Computed values

α-Al2O3 [R-3c], Cl on O's site next to a vacancy of Al, charge +1, spin 1/2, about C1 symmetry, nucleus: Cl with 1 O at 1.67 Å and 2 Al at 2.55 to 2.57 Å, part of the defect, 2.26 Å from the atom with the most spin
functional: PBEsol on HSE06 geometries
remark: the ground state is unsure; the isotropic part lacks core polarization; in a test radical the isotropic part was over 25% off the all-electron value
isotropic part of the ³⁵Cl hyperfine interaction: 75.0 MHz
anisotropic HFCC b for ³⁵Cl (A∥ = a_iso + 2b): 40.2 MHz

3C-SiC [F-43m], Cl on C's site, 3C polytype, charge +2, spin 1/2, about Td symmetry, nucleus: Cl with 4 Si at 2.30 to 2.31 Å, part of the defect, 2.3 Å from the atom with the most spin
functional: HSE06
remark: the cell is far too small for this state; the isotropic part lacks core polarization; in a test radical the isotropic part was over 25% off the all-electron value
isotropic part of the ³⁵Cl hyperfine interaction: 98.5 MHz
anisotropic HFCC b for ³⁵Cl (A∥ = a_iso + 2b): 0.00 MHz

diamond (C), substitutional Cl impurity (Cl_C), charge +1, spin 1, about C2v symmetry, nucleus: Cl with 4 C at 1.69 to 2.03 Å, part of the defect, 2.03 Å from the atom with the most spin
functional: r²SCAN on HSE06 geometries
remark: the isotropic part lacks core polarization; in a test radical the isotropic part was over 25% off the all-electron value
isotropic part of the ³⁵Cl hyperfine interaction: 264 MHz
anisotropic HFCC b for ³⁵Cl (A∥ = a_iso + 2b): -8.77 MHz